First-principles data

formula & system & functional & remark & reaction energy ΔE$_r$ per molecule inserted into the monolayer (from 3.63 to 4.15 molecules/nm², negative if downhill) [eV] & reaction energy ΔE$_r$ per molecule inserted into the monolayer (from 4.15 to 4.84 molecules/nm², negative if downhill) [eV] \\
\hline
pristine (111) facet of Al & ordered monolayer of the alcohol C8H18O (R-OH → RO* + ½ H2, R = octyl) & optB88-vdW on rev-vdW-DF2 geometries & not checked against measurements; a thicker slab binds a little more weakly; a small difference, which magnifies errors & -2.0 & -1.3 \\